With ωB97M-V//ωB97X-D3(BJ), we obtain for the dissociation of gas-phase SrCl2⁺ into SrCl⁺ and Cl (remark: not checked against measurements) an energy change on dissociation at 0 K of 1.17 eV.
With RPBE on rescaled rev-vdW-DF2 geometries, we obtain for a single Br dopant replacing a host atom 1.8 Å under the Cu(100) surface (remark: the same calculation in rev-vdW-DF2 missed its lab check on pure metals; metastable, as the impurity lies over 1 eV lower away from the site) an E_sub (Br from HBr(g) − ½H2(g), Cu to Cu(s)) of 2.69 eV and an E_segr from a like site at 5.4 Å depth to this site (negative if exothermic) of 0.14 eV.
Calculations on SiCl2OCH(CH3)2 on Si-terminated C54-TiSi2(111) with rev-vdW-DF2 (remark: this method missed its lab check) yield an E_form relative to CH4, H2O, SiH4, HCl and H2 gases of -1.61 eV.
Calculations on wurtzite GaN with Gd on 8.33% of the cation sites ((0001) film at +2% biaxial strain, one quasi-random Ga44Gd4N48 cell, uniform polarization reversal through the layered hexagonal structure) with DFT (PBEsol) (remark: not checked against measurements) yield a ferroelectric switching barrier of 399.3 meV per formula unit and a relative energy of the reversed state (initial state = 0, dopants not redistributed) of 0.4 meV per formula unit.
With HSE06-D3(BJ)//r2SCAN+rVV10, we obtain for the reaction H* + H* → H2(g) (recombinative desorption) at two neighbouring atoms of a step's edge (Si-H and Ge-H) on H-covered Si(001)-2×1 with unrebonded SB steps (4.73 nm² cell) (remark: not checked against measurements; a state with two lone dangling bonds may have a lower, spin-polarized form; includes a rearrangement after desorption; its electronic state is in doubt) a product desorption energy of -0.11 eV.
Calculations on interstitial Cr in InAl7N8 (space group Cm) (an ordered alloy) with DD-RSH-CAM (remark: a lower state may be missing; this method missed its lab check on levels) yield a ZPL (e⁻ capture at q = +3) of 3.11 eV, a reorganization energy for electron capture by the q = +3 defect of 1.11 eV, a mean phonon energy of the q → q − 1 electron-capture transition with q = +3 of 75 meV, a HR factor S, lower limit (e⁻ capture, charge state +3) of 14.7, a classical CC-diagram barrier to nonradiative electron trapping by a defect of charge +3 of 0.91 eV and a peak photon energy emitted if electron capture by the +3 charge state is radiative of 2.00 eV.
Calculations on the aqueous reaction with reactants Si(OH)3(NHCH3) and HF and products CH3(NH2) and SiF(OH)3 (undissociated molecules at 1 mol/L in pure water, no explicit solvent) with r2SCAN-D4/SMD//B3LYP-D4 (remark: checked against only a few measurements; the continuum hydrates HF too weakly) yield a reaction free energy at 25 °C of -90.6 kJ/mol.
Calculations on CH4 adsorbed on the Mo (321) facet with rev-vdW-DF2 yield a change in zero-point vibrational energy (ZPVE) upon adsorption of 0.02 eV, a sum of net atomic Bader charges over the adsorbate of -0.03 e, a work function change upon adsorption at one adsorbate per 1.11 nm² of -0.39 eV and a maximum harmonic vibrational wavenumber of the adsorbate of 3062 cm^-1.